La6ZnGeC2 in P4/mmm; PBE+D3; E_form: -0.2 eV/atom
L12 AgAu₃ in Pm-3m, cubic; WC; E_form: -0.1 eV/atom
VNb₃S₈ in Pmm2, orthorhombic; DFT (PBEsol) (remark: doubtful: it includes the strain energy of another functional's geometry); E_form: -1.1 eV/atom
TaCrN2 in P-6; SevenNet-0 (machine-learned potential); E_form: -0.5 eV/atom
ZnCd₂MgSe₄ in P3m1, trigonal; DFT (LDA); E_form: -0.7 eV/atom
Pb2CdS2Se in P3m1; DFT (PBEsol); E_form: -0.5 eV/atom
In₃LiAs₂Se₂ in P-4m2, tetragonal; DFT (PBEsol); E_form: -0.5 eV/atom
CuLi₄F₅ in R-3m, rhombohedral; PET-MAD-S 1.6 (machine-learned potential); E_form: -2.8 eV/atom
MoNbHf₂Si₄ in Pmmm, orthorhombic; DFT (PBE); E_form: -0.3 eV/atom
SnZnFe₆ in P2/m, monoclinic; MACE-MPA-0 (machine-learned potential); E_form: 0.2 eV/atom
Zn₂SSe in P6₃mc, hexagonal; DFT (PBE); E_form: -0.8 eV/atom
Pd₂BaP₂ in P4/mmm, tetragonal; DFT (PBEsol); E_form: -0.9 eV/atom
FeLaTe₃ in Pm-3m, cubic; DFT (PBE); E_form: -0.4 eV/atom
TiTa2NbO8 in Immm; DFT (r2SCAN) (remark: doubtful: it includes the strain energy of another functional's geometry); E_form: -3.0 eV/atom
Ba₄GeBr₄ in P-43m, cubic; DFT (LDA); E_form: -1.7 eV/atom
Cd₂SeTe in R3m, rhombohedral; DFT (PBE); E_form: -0.5 eV/atom